Computed values

low-density amorphous InGaZnO$_4$ (5.24 g/cm³) with an O vacancy (168-atom cell, configuration 6) was studied in r²SCAN + transition-state theory (remark: a learned potential made the glass; not checked against measurements; corrected for the glass's own relaxation), where its log10 of the defect's diffusivity in cm²/s (charge +2, at 100 °C) equals -23.1, its log10 of the defect's diffusivity in cm²/s (charge +2, at 200 °C) equals -18.6, its log10 of the defect's diffusivity in cm²/s (charge +2, at 300 °C) equals -15.6 and its log10 of the defect's diffusivity in cm²/s (charge +2, at 400 °C) equals -13.4.
Within harmonic transition-state theory on RPBE//rev-vdW-DF2, the reaction RuO(tmm)* → RuO* + tmm* on Ru(10-11) (tmm: trimethylenemethane) (remark: DFT didn't follow the whole path) is found to have a log10 of the forward rate constant in s⁻¹ (200 °C) of 6.3, a log10 of the forward rate constant in s⁻¹ (300 °C) of 7.5, a log10 of the forward rate constant in s⁻¹ (400 °C) of 8.4 and a log10 of the backward rate constant in s⁻¹ (300 °C, per site at unit coverages) of 8.8.